Computed values

[r²SCAN] CaAuAl (P4/nmm): Bader volume averaged over Ca sites = 15.2 Å^3, Bader volume averaged over Au sites = 41.4 Å^3, Bader volume averaged over Al sites = 9.8 Å^3
[r²SCAN] CuAu2Zn6 (Immm): volume-normalised absorption cross-section of a small spherical particle in water over 400–700 nm = 18 μm²/μm³, volume-normalised absorption cross-section of a small spherical particle in water over 700–1350 nm = 1.9 μm²/μm³
[r²SCAN] Ti4CSb2P (P-3m1): volume-normalised absorption cross-section of a small spherical particle in water over 400–700 nm = 14 μm²/μm³, volume-normalised absorption cross-section of a small spherical particle in water over 700–1350 nm = 4.7 μm²/μm³
[r2SCAN+rVV10] CsLiY2S4 (Cmcm): volume = 24.5 A^3/atom
[r²SCAN] La2Au3InGe4 (P-4m2): La 5d contribution to N(EF) in states per eV per La atom = 0.30, La 4f contribution to N(EF) in states per eV per La atom = 0.14, Au 5d contribution to N(EF) in states per eV per Au atom = 0.099, In 5s contribution to N(EF) in states per eV per In atom = 0.079, In 5p contribution to N(EF) in states per eV per In atom = 0.093, Ge 4s contribution to N(EF) in states per eV per Ge atom = 0.050
[r²SCAN] ordered LaGa0.5Al0.5 (P4/mmm): imaginary part of the interband dielectric function at 0.5 eV = 6.1, imaginary part of the interband dielectric function at 0.75 eV = 25, imaginary part of the interband dielectric function at 1 eV = 44, imaginary part of the interband dielectric function at 1.25 eV = 55, imaginary part of the interband dielectric function at 1.5 eV = 44, imaginary part of the interband dielectric function at 2 eV = 21
[r²SCAN] Co5Ni (Cm): saturation magnetization = 1.77 T, spin polarisation at the Fermi level = -68 %
[r²SCAN] Pa3WN7 (C2221): average Pa Bader charge = 2.64 e, average W Bader charge = 2.65 e, average N Bader charge = -1.51 e
[r²SCAN] LaIn2Ga (P4/mmm): imaginary part of the interband dielectric function at 3 eV = 6.4, imaginary part of the interband dielectric function at 5 eV = 8.1
[r²SCAN] LaBi2TaO7 (Imma): minimum tantalum–oxygen bond distance d_min = 1.97 angstrom, minimum bismuth–oxygen bond distance d_min = 2.32 angstrom, minimum lanthanum–oxygen bond distance d_min = 2.34 angstrom
[r2SCAN shifted to the HSE06 gap] LiAgGa2Se4 (I-4): theoretical optical absorption onset relative to Eg = 0.11 eV, threshold energy for direct absorption of 10 per micrometer = 3.25 eV, coefficient of direct absorption for 589 nm light = 0.00 per μm, ideal PCE at 0.5 μm absorber thickness (direct transitions only) = 14.0 %
[GW (G₀W₀@r2SCAN)] bismuth ferrite (R3m): theoretical min. direct gap = 2.84 eV, quasi-particle pole strength at the valence band top = 0.72, quasiparticle renormalization factor Z at the CBM = 0.65
[r²SCAN] Mg3RhSn (Cmcm): 450 nm reflectance = 56 %, 550 nm reflectance = 53 %, 633 nm reflectance = 48 %, 650 nm reflectance = 48 %
[HSE] Cu2SeS (P-4m2): theoretical band gap = 0.00 eV
[r2SCAN+rVV10 shifted to the HSE06 gap] Tl5PuTe4 (C2/m): refractive index in the long-wavelength limit = 3.65, optical permittivity ε_opt = 13.3, refractive index at 589 nm = 4.43, zero-frequency electronic birefringence Δn(0) = 0.317, birefringence at a wavelength of 589 nm = 0.181, threshold energy for direct absorption of 1 per micrometer = 1.00 eV
[r2SCAN+rVV10] C5H3BrN2S (P21/c): electron m* (∥ b) = 2.4 m_e, electron effective mass at 10° from the a axis = 4.0 m_e, me* at 10° from the ab-plane normal = 6.5 m_e
[r²SCAN] TiNiRhAu (Pmmm): ρλ product along the least favorable axis = 49.2 ×10⁻¹⁶ Ω m²
[r2SCAN+U+rVV10] Tl3CoBr5 (I4/mcm): volume = 30.8 A^3/atom
[r2SCAN+rVV10] Er5Sb3 (Pnma): imaginary part of the interband dielectric function at 3 eV = 12, imaginary part of the interband dielectric function at 5 eV = 10
[r²SCAN] Sn(AsO4)F (Pnma): DOS effective mass md* of the conduction band = 0.38 m_e, effective DOS Nc (T = 300 K) = 6e+18 cm⁻³, E_CB2 − E_CB1 = 2.08 eV, mh = 3.8 m_e, hole DOS mass mdh = 4.3 m_e, Nv at room temperature = 2.2e+20 cm⁻³
[r²SCAN] SrCa2MgPd (P4/mmm): saturation magnetization = 0.030 T, spin polarisation at the Fermi level = -12 %
[r²SCAN] TaRu3P2 (Pmc21): volume-normalised absorption cross-section of a small spherical particle in water over 400–700 nm = 9.3 μm²/μm³, volume-normalised absorption cross-section of a small spherical particle in water over 700–1350 nm = 2.7 μm²/μm³
[r2SCAN+rVV10] C9H9ClO3 (P21): C11 = 14.9 GPa, C12 = 6.4 GPa, C13 = 11.3 GPa, C22 = 20.3 GPa, C23 = 8.3 GPa, C33 = 25.1 GPa
[r²SCAN] YNiZn2 (Cmcm): 450 nm reflectance = 59 %, 550 nm reflectance = 53 %, 633 nm reflectance = 51 %, 650 nm reflectance = 51 %